Computed values

Formula & Space group & System & Method & Volume [Å3/atom] \\
\hline
Y2CoPdC & No. 123 & -1% biaxial strain parallel to (001) & r2SCAN & 17.3 \\
Th2NAsO & No. 8 & - & MACE-MPA-0+D3(BJ) (machine-learned potential) & 19.4 \\
ordered Mg0.25Hg0.75S & No. 160 & - & MS0 & 25.1 \\
Hf4AuAsO2 & P-6m2 & - & MACE-MPA-0 (machine-learned potential) & 15.9 \\